Simulation summary

α-quartz SiO₂(0001) (9.7 geminal silanols per nm²) with 6.3 OH per nm² replaced by Cl, one impact of a neutral 25 eV Ar atom, incident normal to the surface, aimed at a point 0.1 Å from the highest Si atom, on a line 1.97 Å from Cl 2.7 Å above the top and 1.32 Å from H 1.7 Å above the top, slab at 0 K, depths below the host's highest atom, with negative values above it | r²SCAN molecular dynamics (remark: the total energy wasn't well conserved; one trajectory, not a mean) | kinetic energy (KE) of the bombarding particle after 382.4 fs: 0.87 eV